First-principles data

At the r2SCAN+rVV10 level, one N2 molecule in amorphous Y2Si2O7 (at one cell's bottleneck, in a ring of 2 Y, 3 Si and 5 O atoms, centred 1.71 Å from the nearest atom of the undisturbed glass, closest contact N to O 2.18 Å) (remark: a learned potential made the glass) shows a diffusion jump length λ of 4.4 angstrom, a largest net atomic displacement in the glass network on barrier crossing of 0.6 angstrom, a hopping barrier for that one jump from its shallower minimum, using coarser settings of 1.28 eV and a ΔE‡ for that one hop from the deeper to the shallower site (coarser settings) of 1.78 eV. According to DFT-PBEsol, H diffusion in fcc Au (bulk) (remark: the same calculation in r2SCAN missed its lab check) has an interstitial H hop barrier of 0.12 eV. At the r2SCAN on HSE06 geometries level, Re(Al) in sapphire (alumina) (charge +2, spin 1, about C1 symmetry, nucleus: O with 3 Al at 1.88 to 2.05 Å and 1 Re at 1.95 Å, 1.95 Å from the atom with the most spin) (remark: in a test radical the isotropic part was over 25% off the all-electron value) shows a ¹⁷O isotropic hyperfine coupling constant of -8.79 MHz and an axial component of the ¹⁷O hyperfine tensor, (A∥ − A_iso)/2 of 4.84 MHz. At the G0W0@ωB97X-D3(BJ)//ωB97X-D3(BJ) level, gaseous Fe(CO)4(OH2) (name: aquatetracarbonyliron) (remark: not checked against measurements) shows a binding energy of occupied level 13, counted from the highest, with levels of like energy grouped of 34.4 eV. At the DFT-r2SCAN level, a Zn atom (bonded to 4 O and 1 H; to 4 O without the defect; 2.09 Å from the defect) at interstitial H (charge -1; as H on metal; nearest metals Ga at 1.6 Å, Zn at 2.1 Å, In at 2.8 Å, Zn at 3.0 Å and Zn at 3.2 Å) in amorphous InGaZnO_x (In/Ga/Zn molar ratio 1/2/1) (remark: such values missed their lab check; a learned potential made the glass; usually not the lowest form at this charge) shows a ⁶⁷Zn C_Q of 18.5 MHz and an asymmetry ηQ of the quadrupole coupling tensor of 0.07. According to r2SCAN+rVV10//rev-vdW-DF2, the surface step H2* + Br* → HBr* + H* over Hf/N-terminated HfN(100) (remark: the same calculation in rev-vdW-DF2 missed its lab check; a lower path, on which other bonds change too, may exist; freeing the products takes more than this barrier; the path's real top is probably higher; probably too high; only an estimate, as no saddle converged; a reactant or product has no intact minimum) has an Ea relative to separately adsorbed reactants of 2.05 eV. At the DFT-r2SCAN level, the (B(Al)–C(N)) defect complex in wurtzite aluminum nitride (charge -1, Cs symmetry, atom: the defect's B, with 1 C and 3 N as neighbours) shows a largest principal self-force constant with all other atoms frozen of 21.6 eV/Å², an on-site force constant along the intermediate principal axis (all other atoms fixed) of 12.3 eV/Å² and a smallest eigenvalue of the on-site force-constant matrix with all other atoms held fixed of 10.3 eV/Å². At the DFT-PBEsol level, Ir(Ge) Σ11 (113)/[1-10] symmetric tilt grain boundary, fcc Ir host with Ge at the boundary (solute concentration at the boundary of 1 atom/0.86 nm²) (remark: only its sign in r2SCAN was checked against measurements) shows a Rice-Wang change in work of separation per solute atom, solute at its most stable site on either fracture surface (negative if embrittling) of -2.11 eV.